Computed values

According to GGA-PBEsol, the band of the O-H stretch of weakly hydrogen-bonded OH bonded to Si (the lower in wavenumber of 2 such; 4 modes per cell) at the reacting site before the step O-H* + HfCp2Cl2 → O-Hf(C5H5)2Cl* + HCl on α-cristobalite SiO2(101) surface with 4.9 single silanol groups per nm² (supercell cross-section 1.6 nm²) (remark: such values missed their lab check in r2SCAN+rVV10) has a harmonic wavenumber (intensity-weighted mean) of 3490 cm-1.